When an O atom (neighbours Ga at 1.81 Å (which has 4 O), Ga at 1.81 Å (4 O); 2.63 Å from the defect) at an O vacancy with one H 3.4 Å away (charge +1; as H on metal; the missing O was bonded to 2 Ga and 1 Zn; the metals nearest to the vacant site are Ga at 1.7 Å, Ga at 2.0 Å, Zn at 2.1 Å, Ga at 3.3 Å and Zn at 3.4 Å) in Ga-Zn-O in the amorphous phase (Ga:Zn at. ratio 2:1) is calculated with r2SCAN ΔSCF (remark: not checked against measurements; a learned potential made the glass; without the cell's charged background, about 0.2 eV higher per unit of positive charge), the core-level O 1s binding-energy shift (relative to its element's mean in the defect-free film) is -0.73 eV.

We ran HSE06 ΔSCF on r2SCAN geometries on an O atom (neighbours Ga at 1.90 Å (which has 5 O), Ga at 1.98 Å (4 O), In at 2.11 Å (5 O), Zn at 2.20 Å (5 O); 2.47 Å from the defect) at an O vacancy (charge 0; the missing O was bonded to 2 In and 2 Ga; nearest metals Ga at 1.6 Å, In at 1.8 Å, In at 2.5 Å, Ga at 2.8 Å and Zn at 2.9 Å) in amorphous In-Ga-Zn-O (In:Ga:Zn = 2:3:1) (remark: not checked against measurements; a learned potential made the glass) and found that its core-level O 1s binding-energy shift (relative to its element's mean in the defect-free film) is 0.43 eV.

We ran HSE06 ΔSCF on an O atom (bonded to 3 Si at 1.76 to 1.88 Å; 2.6 Å from the defect's centre; 1.6 Å into the Si0.75Ge0.25 from the interface) at interstitial H (charge +1; 0.4 Å into the amorphous SiO2 from the interface) in a stack of SiO₂/Si₀.₇₅Ge₀.₂₅(001) stack with the Si₀.₇₅Ge₀.₂₅ coherently strained to silicon (remark: atoms' shifts narrowly missed their lab check; one small model of the interface; the alloy is an ordered stand-in; includes a wider rearrangement of the stack; includes this model's interface dipole) and found that its core-level O 1s binding-energy shift (relative to the mean line inside the amorphous SiO2 without the defect) is 0.55 eV.

When an O atom (bonded to 3 Hf at 2.08 to 2.12 Å; 3.1 Å from the defect's centre; 2.4 Å into the amorphous HfO2 from the interface) at a Si dangling bond (backed by three Si) with added F (charge 0; 0.1 Å into the amorphous HfO2 from the interface) in a stack of HfO2 on Si(001) is calculated with PBEsol ΔSCF on HSE06 geometries (remark: atoms' shifts narrowly missed their lab check; one small model of the interface), the core-level O 1s binding-energy shift (relative to the same atom without the defect) is -0.03 eV, the initial-state part of the O 1s shift (relative to the same atom without the defect) is -0.10 eV and the final-state (screening) part of the O 1s shift (relative to the same atom without the defect) is 0.07 eV.

We ran PBEsol ΔSCF on HSE06 geometries on an O atom (bonded to 2 Si at 1.62 to 1.63 Å with an angle of 137°; 3.5 Å from the defect's centre; 3.0 Å into the amorphous SiO2 from the interface) at a Si dangling bond (backed by three Si, a centre of the Pb family) with added NH2 (charge 0; 0.1 Å into the amorphous SiO2 from the interface) in a stack of SiO2 on Si(001) (model 3) (remark: atoms' shifts narrowly missed their lab check; one small model of the interface) and found that its core-level O 1s binding-energy shift (relative to the same atom without the defect) is 0.09 eV, its initial-state part of the O 1s shift (relative to the same atom without the defect) is 0.17 eV and its final-state (screening) part of the O 1s shift (relative to the same atom without the defect) is -0.08 eV.

When an O atom (neighbours In at 2.15 Å (which has 6 O), In at 2.17 Å (4 O), In at 2.18 Å (6 O), In at 2.24 Å (5 O); 2.6 Å from the defect) at an O vacancy with one H 2.1 Å away (charge -1; as H on metal; the missing O was bonded to 3 In; the metals nearest to the vacant site are In at 1.6 Å, In at 1.8 Å, In at 2.1 Å, In at 3.6 Å and In at 3.8 Å) in In₂O₃ in the amorphous state is calculated with r2SCAN ΔSCF (remark: not checked against measurements; a learned potential made the glass; it may ionize in a larger cell; metals trap two of the electrons, and in HSE06 such forms are almost never as stable as charge +1; without the cell's charged background, about 0.2 eV higher per unit of positive charge), the core-level O 1s binding-energy shift (relative to its element's mean in the defect-free film) is 0.43 eV.

When an O atom (neighbours In at 2.09 Å (which has 5 O), In at 2.22 Å (6 O), In at 2.29 Å (6 O), In at 2.31 Å (6 O)) in amorphous In-Zn oxide (In:Zn = 1:2) (defect-free, quenched sample 6) is calculated with r2SCAN ΔSCF (remark: not checked against measurements; a learned potential made the glass), the core-level O 1s binding-energy shift (relative to its element's mean in the defect-free film) is -0.24 eV.

We ran PBEsol ΔSCF on r2SCAN+rVV10 geometries on a surface O atom (bonded to 2 La, and to Zr of the adsorbate; 0.2 Å below the adsorbate-free surface's top heavy atom) beside the adsorbed product of the step O-Zr(NMe2)3* + H2O → O-Zr(NMe2)2(OH)* + HNMe2 (earlier: Zr(NMe2)4 binds at O-H and loses NMe2 as HNMe2) on hydroxyl-covered hexagonal La₂O₃(0001) bearing 10.0 OH groups per square nanometer (surface coverage 0.83 nm⁻²) (remark: its lab check passed, but had no case like this; one of several forms of this termination; the surface is metastable, as it has a lower form; the substrate's O line converged slowly; the product may have lower forms; a little less sure, as it converged slowly) and found that its core-level O 1s binding-energy shift (relative to the substrate's own line) is 0.27 eV.

When an O atom (neighbours Ga at 1.83 Å (which has 4 O), Ga at 1.88 Å (4 O), Ga at 2.02 Å (4 O); H at 2.23 Å; 2.1 Å from the defect) at an O vacancy holding one H (charge +1; as H on metal; the missing O was bonded to 3 Ga; nearest metals Ga at 1.7 Å, Ga at 1.9 Å, Ga at 2.3 Å, Ga at 3.0 Å and Ga at 3.7 Å) in Ga₂O₃ in the amorphous state is calculated with r2SCAN ΔSCF (remark: not checked against measurements; a learned potential made the glass; without the cell's charged background, about 0.2 eV higher per unit of positive charge), the core-level O 1s binding-energy shift (relative to its element's mean in the defect-free film) is 0.17 eV.

We ran RPBE ΔSCF on r2SCAN+rVV10 geometries on an O atom (bonded to Ru) of intact adsorbed RuO4 on Pt(111) (clean surface) (surface coverage 0.94 nm⁻²) (remark: not checked against measurements; a charge-transfer final state, so the main line may lie higher) and found that its core-level O 1s binding-energy shift (relative to O bonded to Ru in gaseous RuO4, after adding the adsorbate-free surface's work function) is -4.41 eV.

We ran HSE06 ΔSCF on r2SCAN geometries on a Ca_Y-Zr_Y pair in cubic Y₂O₃ [Ia3̄] (charge 0, on the Y site with 6 O at 2.28 Å and the Y site with 6 O at 2.25 to 2.33 Å, atom: O with 1 Zr at 2.06 Å, 2 Y at 2.28 to 2.37 Å and 1 Ca at 2.46 Å, 2.1 Å from the defect) (remark: such values missed their lab check) and found that its core-level O 1s binding-energy shift (relative to the perfect crystal) is 0.17 eV.

We ran HSE06 ΔSCF on r2SCAN geometries on In on Hf's site next to Ta on Hf's site in monoclinic HfO2 [P21/c] (charge 0, atom: O with 1 Ta at 1.93 Å, 1 Hf at 2.08 Å and 1 In at 2.29 Å, 1.9 Å from the defect) (remark: such values missed their lab check) and found that its core-level O 1s binding-energy shift (relative to the same site in the perfect crystal) is 0.04 eV and its core-level O 1s binding-energy shift (relative to the mean over O's sites in the perfect crystal) is -0.22 eV.

We ran LAK ΔSCF on r2SCAN geometries on an O atom (bonded to 1 Si at 1.61 Å and 1 Ti at 1.96 Å with an angle of 130°; 2.4 Å from the defect's centre; 2.0 Å into the amorphous SiO2 from the electrode's outer plane) at an O vacancy (2.0 Å into the amorphous SiO2 from the electrode's outer plane) in a stack of amorphous SiO2 between TiN(001) electrodes with 1.7 more O per nm² (remark: atoms' shifts narrowly missed their lab check; one small model of the interface) and found that its core-level O 1s binding-energy shift (relative to the same atom without the defect) is -0.16 eV.

When an O atom (bonded to 2 Al at 1.71 to 1.75 Å with an angle of 132°; 0.0 Å from the defect's centre; 1.3 Å into the amorphous Al2O3 from the interface) at an O dangling bond (backed by two Al) (charge -1; 1.3 Å into the amorphous Al2O3 from the interface) in a stack of a-Al₂O₃/1L-WSe₂ heterostructure is calculated with r2SCAN ΔSCF on HSE06+D3(BJ) geometries (remark: atoms' shifts narrowly missed their lab check; one small model of the interface), the core-level O 1s binding-energy shift (relative to the mean line inside the amorphous Al2O3 without the defect) is -2.27 eV.

We ran RPBE ΔSCF on r2SCAN+rVV10 geometries on an O atom (bonded to C; O-C 1.18 Å; one of 2 alike) of intact adsorbed dicobalt hexacarbonyl tert-butylacetylene on Ir(111)-(2×2)-O (θ = 1/4, fcc sites) (surface coverage 0.98 nm⁻²) (remark: not checked against measurements; at best metastable, as a reacted form is lower) and found that its core-level O 1s binding-energy shift (relative to O bonded to C in gaseous CCTBA, after adding the adsorbate-free surface's work function) is -2.76 eV.

When an O atom (neighbours Ga at 1.99 Å (which has 5 O), Zn at 2.00 Å (6 O), Zn at 2.04 Å (4 O), Ga at 2.05 Å (5 O)) in amorphous Ga-Zn oxide (Ga:Zn = 1:1) (defect-free, quenched sample 4) is calculated with LAK ΔSCF on r2SCAN geometries (remark: not checked against measurements; a learned potential made the glass), the core-level O 1s binding-energy shift (relative to its element's mean in the defect-free film) is -1.07 eV.

When an O atom (neighbours Zn at 1.88 Å (which has 4 O), Zn at 1.88 Å (4 O), Zn at 1.94 Å (4 O); 3.63 Å from the defect) at an O vacancy with one H 4.8 Å away (charge -1; as H on metal; the missing O was bonded to 1 In and 2 Zn; the metals nearest to the vacant site are In at 1.4 Å, Zn at 2.0 Å, Zn at 2.5 Å, Zn at 3.1 Å and Zn at 3.3 Å) in amorphous In-Ga-Zn-O (In:Ga:Zn = 1:1:2) is calculated with HSE06 ΔSCF on r2SCAN geometries (remark: not checked against measurements; a learned potential made the glass; metals trap two of the electrons, and in HSE06 such forms are almost never as stable as charge +1; without the cell's charged background, about 0.2 eV higher per unit of positive charge), the core-level O 1s binding-energy shift (relative to its element's mean in the defect-free film) is -1.17 eV.

When an O atom (bonded to 4 Hf at 2.11 to 2.83 Å; 4.6 Å from the defect's centre; 5.9 Å into the amorphous HfO2 from the interface) at an O vacancy (charge +2; 5.1 Å into the amorphous HfO2 from the interface) in a stack of non-crystalline HfO₂ layer over a non-crystalline Al₂O₃ underlayer is calculated with r2SCAN ΔSCF on HSE06 geometries (remark: atoms' shifts narrowly missed their lab check; one small model of the interface; includes a wider rearrangement of the stack), the core-level O 1s binding-energy shift (relative to the same atom without the defect) is 0.35 eV.

When an O atom (in CH3O3S; bonded to S, and to Sn of the surface) of the adsorbed product of the step OH* + MeSO3H → O3SMe* + H2O on hydroxylated rutile SnO₂(110) (OH_t 4.7 nm⁻², OH_br 4.7 nm⁻²) (surface coverage 0.78 nm⁻²) is calculated with r2SCAN ΔSCF on r2SCAN+rVV10 geometries (remark: not checked against measurements; the product may have lower forms), the core-level O 1s binding-energy shift (relative to O bonded to S in gaseous MeSO3H) is -1.06 eV, the initial-state part of the O 1s shift (relative to O bonded to S in gaseous MeSO3H) is 0.60 eV and the final-state (screening) part of the O 1s shift (relative to O bonded to S in gaseous MeSO3H) is -1.66 eV.

When an O atom (bonded to 3 Al at 1.78 to 1.85 Å; 3.5 Å from the defect's centre; 1.4 Å into the amorphous Al2O3 from the interface at the N face (000-1) of GaN) at an N dangling bond (backed by three Ga) with O in place of the N (charge 0; 1.2 Å into the GaN from the interface at the N face (000-1) of GaN) in a stack of Al2O3 on GaN(0001) is calculated with r2SCAN ΔSCF on HSE06 geometries (remark: atoms' shifts narrowly missed their lab check; one small model of the interface; the glass has partly ordered), the core-level O 1s binding-energy shift (relative to the mean line inside the amorphous Al2O3 without the defect) is 0.66 eV.

We ran r2SCAN ΔSCF on HSE06+D3(BJ) geometries on an O atom (bonded to 3 Hf at 1.97 to 2.20 Å; 5.0 Å from the defect's centre; 3.3 Å into the amorphous HfO2 from the interface) at a Se vacancy with added 2 F (charge -2; 1.2 Å into the monolayer WSe2 from the interface) in a stack of a-HfO₂/1L-WSe₂ heterostructure (remark: atoms' shifts narrowly missed their lab check; one small model of the interface) and found that its core-level O 1s binding-energy shift (relative to the mean line inside the amorphous HfO2 without the defect) is -0.20 eV.

When an O atom (neighbours Ga at 1.84 Å (which has 4 O), Ga at 1.92 Å (4 O), In at 2.18 Å (5 O); 3.68 Å from the defect) at an O vacancy holding one H (charge +1; as H on metal; the missing O was bonded to 1 In and 2 Ga; nearest metals In at 1.6 Å, Ga at 1.9 Å, Ga at 3.2 Å, In at 3.2 Å and Ga at 3.3 Å) in amorphous In-Ga oxide (In:Ga = 2:1) is calculated with HSE06 ΔSCF on r2SCAN geometries (remark: not checked against measurements; a learned potential made the glass; includes a lasting rearrangement of the glass; without the cell's charged background, about 0.2 eV higher per unit of positive charge), the core-level O 1s binding-energy shift (relative to its element's mean in the defect-free film) is 0.47 eV.

When an O atom (neighbours In at 2.06 Å (which has 6 O), In at 2.07 Å (6 O), In at 2.20 Å (6 O)) in In-Zn-O in the amorphous phase (In:Zn at. ratio 5:1) (non-defective cell, melt-quench realization 3) is calculated with LAK ΔSCF on r2SCAN geometries (remark: not checked against measurements; a learned potential made the glass), the core-level O 1s binding-energy shift (relative to its element's mean in the defect-free film) is -0.49 eV.

When Tc_Ti in rutile TiO₂ (charge +3, atom: O with 1 Tc at 1.80 Å and 2 Ti at 2.14 Å, 1.8 Å from the defect) is calculated with HSE06 ΔSCF on r2SCAN geometries (remark: such values missed their lab check), the core-level O 1s binding-energy shift (relative to the perfect crystal) is 0.88 eV.

We ran PBEsol ΔSCF on r2SCAN+rVV10 geometries on an O atom (bonded to 3 Pd of the surface) of adsorbed atomic O on bare Pd(111) (coverage 0.95 per nm²) (remark: not checked against measurements) and found that its core-level O 1s binding-energy shift (relative to O bonded to 2 H in gaseous H2O, after adding the adsorbate-free surface's work function) is -4.68 eV.

We ran HSE06 ΔSCF on an O atom (bonded to 2 Si at 1.62 Å with an angle of 142°; 4.8 Å from the defect's centre; 4.1 Å into the amorphous SiO2 from the interface) at an O vacancy (charge 0; 5.5 Å into the amorphous SiO2 from the interface) in a stack of SiO₂/GaN(11̄00) (remark: atoms' shifts narrowly missed their lab check; one small model of the interface) and found that its core-level O 1s binding-energy shift (relative to the mean line inside the amorphous SiO2 without the defect) is -0.03 eV.

When a Va_Al-Va_O pair in rhombohedral perovskite LaAlO₃ (charge -3, atom: O with 1 Al at 1.81 Å and 4 La at 2.40 to 2.70 Å, 2.0 Å from the defect) is calculated with HSE06 ΔSCF on r2SCAN geometries (remark: such values missed their lab check), the core-level O 1s binding-energy shift (relative to the perfect crystal) is -1.23 eV.

We ran LAK ΔSCF on r2SCAN geometries on an O atom (neighbours Ga at 1.83 Å (which has 5 O), In at 2.07 Å (5 O), In at 2.13 Å (6 O)) in amorphous In-Ga-Zn-O (In:Ga:Zn = 3:2:1) (non-defective cell, melt-quench realization 7) (remark: not checked against measurements; a learned potential made the glass) and found that its core-level O 1s binding-energy shift (relative to its element's mean in the defect-free film) is 0.14 eV.

We ran r2SCAN ΔSCF on HSE06 geometries on an O atom (bonded to 1 H at 1.03 Å, 1 Si at 1.63 Å and 1 Hf at 2.17 Å; bonded to the added H; 0.8 Å into the amorphous SiO2 from the interface) at interstitial H (charge +1; 0.6 Å into the amorphous SiO2 from the interface) in a stack of monoclinic HfO₂(001) film on an amorphous SiO₂ substrate (remark: atoms' shifts narrowly missed their lab check; one small model of the interface) and found that its core-level O 1s binding-energy shift (relative to the same atom without the defect) is 2.64 eV.

We ran HSE06 ΔSCF on an O atom (bonded to 3 Al at 1.78 to 2.05 Å; 2.3 Å from the defect's centre; 3.4 Å into the amorphous Al2O3 from the interface at the Ga face (0001) of Al0.25Ga0.75N) at an O vacancy (charge 0; 2.7 Å into the amorphous Al2O3 from the interface at the Ga face (0001) of Al0.25Ga0.75N) in a stack of Al2O3 on Al0.25Ga0.75N(0001) (remark: atoms' shifts narrowly missed their lab check; one small model of the interface; the glass has partly ordered; atoms move off their sites) and found that its core-level O 1s binding-energy shift (relative to the same atom without the defect) is 0.08 eV.

We ran PBEsol ΔSCF on r2SCAN geometries on a Ti_Si-Oᵢ pair in 4H-SiC [P6₃mc] (4H polytype, charge 0, on the C site with 4 Si at 1.88 to 1.90 Å and the Si site with 4 C at 1.88 to 1.89 Å, atom: O with 1 C at 1.41 Å, 1 Si at 1.62 Å and 1 Ti at 1.91 Å, part of the defect) (remark: such values missed their lab check) and found that its core-level O 1s binding-energy shift (relative to O on C's site at charge +2) is -1.32 eV.

When Os_Zr in monoclinic ZrO₂ [P2₁/c] (charge -2, atom: O with 3 Zr at 2.07 to 2.13 Å, 2.9 Å from the defect) is calculated with HSE06 ΔSCF on r2SCAN geometries (remark: such values missed their lab check), the core-level O 1s binding-energy shift (relative to the same site in the perfect crystal) is -1.05 eV and the core-level O 1s binding-energy shift (relative to the mean over O's sites in the perfect crystal) is -0.81 eV.